Calculated properties

MACE-MPA-0 (machine-learned potential) predicts that Ga8P2As3Sb3 in P3m1, No. 156 has an energy of formation of -0.25 eV/atom.